Task: estimate the LAK on r2SCAN geometries result for a Ga atom (bonded to 4 O; 3.43 Å from the defect) at an O vacancy (charge +2; the missing O was bonded to 2 Ga and 2 Zn; nearest metals Ga at 2.2 Å, Ga at 2.4 Å, Zn at 2.5 Å, Zn at 2.8 Å and Ga at 3.4 Å) in non-crystalline Ga-Zn oxide of metal composition Ga:Zn = 5:1 (remark: such values missed their lab check; a learned potential made the glass).
Answer: quadrupole coupling C_Q of ⁷¹Ga -18.7 MHz

Task: estimate the HSE06 on r2SCAN geometries result for a Ga atom (bonded to 4 O; 3.77 Å from the defect) at an O vacancy (charge +2; the missing O was bonded to 2 Ga and 1 Zn; nearest metals Ga at 1.7 Å, Ga at 2.0 Å, Zn at 2.3 Å, Ga at 2.6 Å and Ga at 2.7 Å) in non-crystalline Ga-Zn oxide of metal composition Ga:Zn = 1:1 (remark: such values missed their lab check; a learned potential made the glass).
Answer: quadrupole coupling C_Q of ⁷¹Ga -21.7 MHz

Q: What does LAK on r2SCAN geometries give for a Ga atom (bonded to 4 O; 3.76 Å from the defect) at an O vacancy holding one H (charge -1; as H on metal; the missing O was bonded to 2 Ga and 1 Zn; nearest metals Ga at 1.6 Å, Zn at 1.8 Å, Ga at 3.1 Å, Zn at 3.4 Å and Ga at 3.5 Å) in non-crystalline Ga-Zn oxide of metal composition Ga:Zn = 2:1 (remark: such values missed their lab check; a learned potential made the glass; metals trap two of the electrons)?
A: The quadrupole coupling C_Q of ⁷¹Ga is -7.6 MHz.

Q: What does HSE06 on r2SCAN geometries give for a Ga atom (bonded to 4 O; to 5 O without the defect; 3.54 Å from the defect) at interstitial H (charge -1; as a hydroxyl; nearest metals Ga at 2.4 Å, Ga at 2.5 Å, In at 2.6 Å, Ga at 2.7 Å and In at 2.9 Å) in amorphous In-Ga-Zn oxide (In:Ga:Zn = 2:3:1) (remark: such values missed their lab check; a learned potential made the glass; it may ionize in a larger cell; metals trap two of the electrons, and in HSE06 such forms are almost never as stable as charge +1; the sign means little, as η is near 1)?
A: The quadrupole coupling C_Q of ⁷¹Ga is 18.5 MHz.

Q: What does LAK on r2SCAN geometries give for a Ga atom (bonded to 4 O; 3.64 Å from the defect) at interstitial H (charge -1; as H on metal; nearest metals Ga at 1.7 Å, In at 1.8 Å, Ga at 2.7 Å, In at 3.1 Å and Ga at 3.3 Å) in non-crystalline In-Ga oxide of metal composition In:Ga = 1:1 (remark: such values missed their lab check; a learned potential made the glass; usually not the lowest form at this charge; includes a lasting rearrangement of the glass; the sign means little, as η is near 1)?
A: The quadrupole coupling C_Q of ⁷¹Ga is -21.0 MHz.

Task: estimate the r2SCAN meta-GGA result for a Ga atom (bonded to 5 O at 1.88 to 2.11 Å) in amorphous In-Ga-Zn-O (In:Ga:Zn = 3:2:1) (pristine structure from quench run 3) (remark: such values missed their lab check; a learned potential made the glass).
Answer: quadrupole coupling C_Q of ⁷¹Ga 5.0 MHz and field-gradient asymmetry η 0.17

Q: What does HSE06 on r2SCAN geometries give for a Ga atom (bonded to 4 O; 3.31 Å from the defect) at an O vacancy holding one H (charge -1; as H on metal; the missing O was bonded to 1 In and 2 Zn; nearest metals Zn at 1.8 Å, In at 1.9 Å, Zn at 1.9 Å, In at 3.1 Å and Ga at 3.5 Å) in amorphous In-Ga-Zn-O (In:Ga:Zn = 3:1:2) (remark: such values missed their lab check; a learned potential made the glass; it may ionize in a larger cell; metals trap two of the electrons, and in HSE06 such forms are almost never as stable as charge +1)?
A: The quadrupole coupling C_Q of ⁷¹Ga is 19.7 MHz.

Task: estimate the LAK on r2SCAN geometries result for a Ga atom (bonded to 4 O; 3.68 Å from the defect) at interstitial H (charge -1; as H on metal; nearest metals Ga at 1.6 Å, Ga at 1.9 Å, Ga at 2.6 Å, Ga at 2.9 Å and Ga at 3.0 Å) in non-crystalline In-Ga oxide of metal composition In:Ga = 1:5 (remark: such values missed their lab check; a learned potential made the glass; usually not the lowest form at this charge).
Answer: quadrupole coupling C_Q of ⁷¹Ga 9.5 MHz